Simulation summary

Al(CH3CH(CH2)CH3)3 adsorbed on Al/Ni-terminated NiAl(110) precovered with 1.8 CH3CH(CH2)CH3 per nm², 1.64 nm² cell by rev-vdW-DF2 (remark: an adsorbed state may be short-lived) → net Bader charge on the adsorbate -0.16 e, work function change on adsorption 0.17 eV, highest harmonic wavenumber of the adsorbate 3027 cm-1
Mo(CO)6 adsorbed on the silicon-terminated (112) face of tetragonal MoSi2 already covered with 4.8 hydrogen atoms per square nanometer, 1.65 nm² cell by rev-vdW-DF2 → net Bader charge on the adsorbate -0.06 e, work function change on adsorption -0.08 eV, highest harmonic wavenumber of the adsorbate 2096 cm-1
atomic Br on Si-terminated TaSi2(10-12) with 7.9 Br per nm² preadsorbed, 1.53 nm² cell by rev-vdW-DF2 (remark: the surface itself rearranges; the layer rearranges into a higher form than its reference, and a lower one may exist; an adsorbed state may be short-lived; the layer has a lower arrangement that the search missed; may include a further rebuilding of the surface) → net Bader charge on the adsorbate -0.55 e, work function change on adsorption -0.16 eV, highest harmonic wavenumber of the adsorbate 188 cm-1
HCOO adsorbed on Ru(0001) precovered with 1.3 cod per nm², 1.59 nm² cell, cod: 1,5-cyclooctadiene by rev-vdW-DF2 → net Bader charge on the adsorbate -0.65 e, work function change on adsorption -0.10 eV, highest harmonic wavenumber of the adsorbate 2917 cm-1